First-principles data

[LDA] HgZn₄S₃Se₂ (Imm2): calculated E_gap = 1.0 eV
[MACE-MPA-0 (machine-learned potential)] CaLa₂GeO₆ (R3̄): bulk elastic modulus = 113 GPa
[PBE0] MgGaSiN₃ (Cc): calculated min. direct gap = 5.824 eV
[PET-OMat-S (machine-learned potential)] TiZr₃Pt₄ (Pmmm) (remark: without LO-TO splitting): highest Γ-point phonon frequency = 238 1/cm
[PBEsol] BaCu₃O₄ (Cmmm), +0.75% strain applied along the [001] axis (remark: doubtful): largest atomic spin magnetic moment = 0.182 μB, strain energy Es = 0.037 meV/atom
[PBEsol] TmMn₂Sn₂ (I4/mmm) (remark: doubtful): electronic DOS in a window of about ±0.2 eV centered on the Fermi energy = 2.606 states/eV per atom
[r2SCAN] TiNbO4 (I-4m2), +2.25% shear strain between [100] and [001]: net spin moment = 0.1 μB/atom
[PBEsol] K3Nb2S11 (C2/c): E_form = -0.9 eV atom⁻¹